Computed values

Formula  System  Method  Remark  ε(0/-1) − E_VBM, In0.5Ga0.5As [eV]
Ga dangling bond (backed by two As and one O) with added O near the interface of Al2O3 on cation-terminated In0.5Ga0.5As(001)  0.4 Å into In0.5Ga0.5As from interface 1 (cation-terminated top (001) face of In0.5Ga0.5As, in contact with Al2O3)  HSE06 hybrid DFT  one site in one model; one charge is only metastable; a lower structure may be missing; the passivant also bonds to other atoms; includes a wider rearrangement of the stack; this method missed its lab check  -0.18